Computed values

Calculations on Zn3BeS4 (R3m) with B3LYP yield a static relative permittivity of 9.

With HSEsol, we obtain for Ba2AsCl (R-3m) a static relative permittivity of 15.

Calculations on thallium calcium oxide (Tl4Ca3O9) (Cm, no. 8) with r²SCAN0 yield a static relative permittivity of 22.

Calculations on ScIn3S6 (R3) with r2SCAN yield a static relative permittivity of 20.

With r²SCANh, we obtain for magnesium gallium oxide (MgGa2O4) (P2_1/c, no. 14) a static relative permittivity of 9. Experimentally, MgGa2O4 (spinel, Fd-3m) has a static permittivity of 11.7.

Calculations on CuNbO3 (C2/m) with HSE06 yield a static relative permittivity of 17.

With r2SCAN, we obtain for aluminum tantalum oxide (AlTaO4) (C2/m, no. 12) a static relative permittivity of 11.

With r²SCAN+rVV10, we obtain for Al2TeS2 (I4_1md, no. 109) a static relative permittivity of 8.

Calculations on delafossite AgLuO2 (R-3m, no. 166) with r²SCANh yield a static relative permittivity of 10.

Calculations on sodium magnesium tin sulfide (Na2MgSnS4) (C2, no. 5) with r²SCAN+rVV10 yield a static relative permittivity of 9.

Calculations on monoclinic MoY2O6 with r²SCAN+U yield a static relative permittivity of 18.

With r²SCANh, we obtain for β-TaON (P21/c) a static relative permittivity of 24.